DFT results

Formula  Symmetry  Case  Theory  Cell volume per atom [A^3/atom]
TaTiAl₁₀ intermetallic  R-3, #148  -1.5% isotropic strain within the (11-20) plane  EAM (force field)  16.8